Simulation summary

Rh3In (space group I4/mmm) by r²SCAN => mean density of states in a window of roughly ±0.4 eV centred on EF 0.976 states/eV per atom
Au3Nb13 (space group Pmmm), neutral carbon interstitial defect (C_i), calculated in a cell of 32 atoms by SOGGA => mean density of states in a window of roughly ±0.4 eV centred on EF 0.973 states/eV per atom
InPdTi2 (space group P4/mmm) by r2SCAN+rVV10 => mean density of states in a window of roughly ±0.4 eV centred on EF 1.093 states/eV per atom
Ni2ZnSe4 (space group I4_1/amd) by vdW-DF3-opt2 => mean density of states in a window of roughly ±0.4 eV centred on EF 0.618 states/eV per atom
Ni15CoFe4 (space group P4/mmm), aluminum on the iron site (Al_Fe) (site 1 of 2), 25% Al doping by HSE => mean density of states in a window of roughly ±0.4 eV centred on EF 0.217 states/eV per atom, spin polarization ratio near the Fermi energy 3.69 %, total spin moment per cell 23.73 μB, largest on-site spin moment 3.546 μB
AgCo4Nb (space group F-43m) by HSE (remark: doubtful: the run may have ended in a false, metastable or unconverged electronic or spin state) => mean density of states in a window of roughly ±0.4 eV centred on EF 0.565 states/eV per atom, spin polarization ratio near the Fermi energy -46.21 %
SnCo3Ta2 (space group P6_3/mmc) by r2SCAN+rVV10 => mean density of states in a window of roughly ±0.4 eV centred on EF 1.104 states/eV per atom
L21 AlFeCo2, gallium on the aluminum site (Ga_Al), 1 in every 8 substituted by HSEsol => mean density of states in a window of roughly ±0.4 eV centred on EF 0.420 states/eV per atom, spin polarization ratio near the Fermi energy -38.48 %, total spin moment per cell 40.69 μB, largest on-site spin moment 3.163 μB